DFT results

Compound & Space group & Case & Method & Energy of formation [eV per atom] \\
\hline
SrTa4O11 & P6322 & - & r²SCAN+rVV10 & -3.3 \\
Hf15OsGe16 & Cm & spin polarization neglected & r²SCAN & -0.6 \\